Calculated properties

Formula, Space group, System, Theory, Surface energy σ [J/m^2]
Ti2NbZn, I4/mmm, (112) surface, DFT (r2SCAN), 2.0
Sr₅Ti₂N₆, P1̄, (100) surface plane, DFT (r2SCAN), 0.9